| compound | space group | case | functional | remark | result | measured |
|---|---|---|---|---|---|---|
| hexagonal Mn2CuCoGe2 | P-6m2, no. 187 | - | PBE | - | net magnetic moment 1.01 μB per atom | - |
| monoclinic MgHg2Se3 | C2, no. 5 | - | PBEsol | - | mean electron effective mass 0.41 electron masses | - |
| rhombohedral BiFeO3 | - | - | r²SCAN | not the ground state | net magnetic moment 1.00 μB per atom | BiFeO3 (perovskite): saturation moment per atom 0.01 μB (in a saturating field, 5 K, weak ferromagnetism of canted antiferromagnet, epitaxial film, SQUID magnetometry) |
| B2 LiMg | Pm-3m, no. 221 | - | r²SCAN | - | volume 20.2 Å³ per atom | - |
| tetragonal Cu2OS | P-4m2, no. 115 | - | PBEsol | - | formation energy -0.36 eV per atom | - |
| tetragonal NaLaTiSnO6 | P4/mmm, no. 123 | superlattice, 2/2 stacking | PBEsol | - | volume 12.4 Å³ per atom | - |
| monoclinic PtPdSe4 | P2/m, no. 10 | - | AM05 | - | formation energy -0.28 eV per atom | - |
| monoclinic Ga3AlP2SbAs | Cm, no. 8 | superlattice, 1/1 stacking | r²SCAN | - | mean distance from Sb to its 4 nearest neighbours 2.572 Å; mean distance from As to its 4 nearest neighbours 2.464 Å | - |
| Ga2SeS | - | two-dimensional (2D) nanosheet, bilayer, 180° twist, S above a hollow site | HSE06@PBE | doubtful | electron affinity 3.38 eV | - |
| WS2 | - | sheet, two layers, parallel, S over S | PW91 | - | ionization potential 5.56 eV | - |
| InGaS2 | - | two-dimensional (2D) nanosheet, bilayer, 180° twist, S above a hollow site | PBE+D3 | doubtful | electron affinity 4.83 eV | - |
| HfZr2MoC4 | Cm | - | LDA | - | density of states within about 0.4 eV of the Fermi level 0.331 states/eV per atom | - |
| trigonal CuZnO2 | P3m1, no. 156 | - | PBE | - | volume 12.1 Å³ per atom | - |
| trigonal CdZnS2 | P3m1, no. 156 | - | PBE | doubtful: it includes the strain energy of another functional's geometry | formation energy -0.67 eV per atom | - |
| LiSbSe2 | Pmmn | - | MACE-MPA-0 (machine-learned potential) | - | shear modulus (Hill average) 18.30 GPa; Young's modulus (Hill average) 45.84 GPa; Poisson's ratio (Hill average) 0.252; longitudinal speed of sound in a polycrystal 3.324 km/s; transverse speed of sound in a polycrystal 1.913 km/s; elastic Debye temperature 219.9 K | - |
| ZrTiNb2Si4 | Pmmm | 1 + 1 superlattice | PBE | - | mean distance from Zr to its 12 nearest neighbours 2.893 Å | - |